- MgCp2 adsorbed on fluorinated monoclinic ZrO2(-111), with 18.0 F per nm², coverage 0.75 per nm², intact: ωB97M-V//r²SCAN+rVV10 (remark: not checked against measurements; partly dissociated, with a bond stretched by over 18%; the surface is metastable, as it has a lower form; a bond of the surface opens) adsorption energy (negative if bound) -0.99 eV
- NiCp2 adsorbed on bare α-Al2O3(0001), not dissociated, surface concentration 0.73E14 cm-2: HSE06-D3//r²SCAN+rVV10 (remark: not checked against measurements; partly dissociated, with a bond stretched by over 18%) adsorption energy (negative if bound) -2.56 eV
- iPrOH adsorbed on bare Mo(110), not dissociated, surface concentration 0.89E14 cm-2: r²SCAN+rVV10 (remark: this method missed its lab check) adsorption energy (negative if bound) -1.20 eV
- RuCpEt(CO)2 adsorbed on amorphous SiO2 with 4.1 Si-CH3 per nm², not dissociated, surface concentration 0.69E14 cm-2: rev-vdW-DF2//r²SCAN+rVV10 (remark: not checked against measurements; one small patch, and a learned potential made the glass) adsorption energy (negative if bound) -0.52 eV
- SiHMe3 adsorbed on Si0.5Ge0.5(100)-(2×1), with one H on each dimer atom, coverage 0.82 per nm², intact: r²SCAN+rVV10 (remark: not checked against measurements; one random arrangement of the alloy) adsorption energy (negative if bound) -0.31 eV
- SiMe3F adsorbed on fluorinated monoclinic HfO2(-111), with 18.3 F per nm², not dissociated, surface concentration 0.76E14 cm-2: RPBE-D3//r²SCAN+rVV10 (remark: not checked against measurements; the surface is metastable, as it has a lower form; a bond of the surface opens) adsorption energy (negative if bound) -0.73 eV
- SiPh(OMe)3 adsorbed on β-Si3N4(0001) with 6.0 NH2 and 6.0 NH per nm², not dissociated, surface concentration 0.67E14 cm-2: ωB97M-V//r²SCAN+rVV10 (remark: not checked against measurements) adsorption energy (negative if bound) -0.84 eV
- N2 adsorbed on AlN(0001), with NH2 on three in four of the top Al atoms and NH3 on the rest, coverage 1.00 per nm², intact: rev-vdW-DF2//r²SCAN+rVV10 (remark: not checked against measurements; the slab has an unscreened polarization field) adsorption energy (negative if bound) -0.09 eV